DFT results

We ran PBE+D3(BJ) on a neutral In vacancy in beta-InSe in P63/mmc (under +1.5% of biaxial strain in the (0001) plane, 32-atom cell) and found that its mean outward relaxation of the nearest neighbours around the defect is -0.732 angstrom and its maximum atomic displacement in the host lattice is 1.354 angstrom.
We ran PBEsol on a neutral Zn vacancy in wurtzite ZnSe in P63mc (36-atom cell) and found that its mean outward relaxation of the nearest neighbours around the defect is -0.149 angstrom and its maximum atomic displacement in the host lattice is 0.173 angstrom.
We ran PBE on the V_{O}^0 defect (site 4 of 6) in Zn4CdMg3O8 in Pm (periodic cell with 32 atoms) and found that its mean outward relaxation of the nearest neighbours around the defect is -0.151 angstrom and its maximum atomic displacement in the host lattice is 0.444 angstrom.
We ran PBE on the V_{Al}^0 defect (site 1 of 2) in ordered Ga0.5Al1.5O3 in R-3 (periodic cell with 40 atoms) and found that its mean outward relaxation of the nearest neighbours around the defect is 0.121 angstrom and its maximum atomic displacement in the host lattice is 0.315 angstrom.